First-principles data

r2SCAN run on iron boride (Fe₅B₃) [I4/mcm, No. 140] finished: mean Fe Bader volume = 9.4 Å³, mean B Bader volume = 8.3 Å³
r2SCAN run on strontium palladium phosphide (SrPd₂P₂) [I4/mmm, No. 139] finished: mean Sr Bader volume = 16.6 Å³, mean Pd Bader volume = 17.8 Å³, mean P Bader volume = 17.9 Å³
r2SCAN+rVV10 run on RaCuCmSe₃ [Cmcm, No. 63] finished: mean Ra Bader volume = 30.5 Å³, mean Cu Bader volume = 14.8 Å³, mean Bader volume per curium atom = 19.8 Å³, mean Se Bader volume = 32.4 Å³
r2SCAN+rVV10 run on OsBr₆Cl [C2/c, No. 15] finished: mean Os Bader volume = 15.0 Å³, mean Br Bader volume = 32.4 Å³, mean Cl Bader volume = 27.9 Å³
r2SCAN run on MgAg4Sn [Cmmm] finished: mean Mg Bader volume = 6.3 Å³, mean Ag Bader volume = 20.1 Å³, mean Sn Bader volume = 24.8 Å³
r2SCAN run on TiFeNi6 [P4/mmm] finished: mean Ti Bader volume = 8.8 Å³, mean Fe Bader volume = 10.1 Å³, mean Ni Bader volume = 11.7 Å³
r2SCAN run on Li2NiSi3 [P63/mmc] finished: mean Li Bader volume = 3.4 Å³, mean Ni Bader volume = 15.7 Å³, mean Si Bader volume = 19.0 Å³
r2SCAN run on intermetallic Ta₃W₁₃ [Amm2, No. 38] finished: mean Ta Bader volume = 14.3 Å³, mean W Bader volume = 16.6 Å³
r2SCAN run on cerium titanium germanide (CeTiGe) [P4/nmm, No. 129] finished: mean Ce Bader volume = 25.1 Å³, mean Ti Bader volume = 14.1 Å³, mean Ge Bader volume = 29.0 Å³
r2SCAN run on titanium silver nitride (Ti₄AgN₂) [Cmcm, No. 63] finished: mean Ti Bader volume = 10.4 Å³, mean Ag Bader volume = 23.5 Å³, mean N Bader volume = 12.2 Å³
r2SCAN run on intermetallic Y₅Sc₄In₄ [I4/m, No. 87] finished: mean Y Bader volume = 21.5 Å³, mean Sc Bader volume = 16.2 Å³, mean In Bader volume = 45.0 Å³
r2SCAN run on yttrium hafnium zirconium phosphide (YHfZr₂P₄) [P2/m, No. 10] finished: mean Y Bader volume = 14.0 Å³, mean Hf Bader volume = 13.8 Å³, mean Zr Bader volume = 13.8 Å³, mean P Bader volume = 24.7 Å³
r2SCAN run on intermetallic Ca₅Al [Cmmm, No. 65] finished: mean Ca Bader volume = 28.6 Å³, mean Al Bader volume = 68.0 Å³
r2SCAN+rVV10 run on C₃₄H₂₀CaO₈ [P1̄, No. 2] finished: mean Ca Bader volume = 11.9 Å³, mean H Bader volume = 6.1 Å³, mean C Bader volume = 10.2 Å³, mean O Bader volume = 17.4 Å³
r2SCAN run on niobium nickel antimonide (NbNi₆Sb) [Pmm2, No. 25] finished: mean Nb Bader volume = 12.6 Å³, mean Ni Bader volume = 11.6 Å³, mean Sb Bader volume = 16.0 Å³
r2SCAN+rVV10 run on C₇H₆AuCl₃N₂ [Cc, No. 9] finished: mean Au Bader volume = 21.3 Å³, mean C Bader volume = 10.2 Å³, mean N Bader volume = 17.0 Å³, mean H Bader volume = 4.7 Å³, mean Cl Bader volume = 30.7 Å³